DFT results

Calculations on a Zn atom (bonded to 4 O; 3.92 Å from the defect) at an O vacancy holding one H (charge +1; as H on metal; the missing O was bonded to 1 In and 2 Ga; nearest metals In at 2.0 Å, Ga at 2.7 Å, Ga at 2.9 Å, Zn at 3.2 Å and Zn at 3.3 Å) in underdense amorphous InGaZnO₄ of density 4.75 g/cm³ with LAK on r2SCAN geometries (remark: such values missed their lab check; a learned potential made the glass; includes a lasting rearrangement of the glass) yield a ⁶⁷Zn quadrupole coupling constant (C_Q) of 25.6 MHz.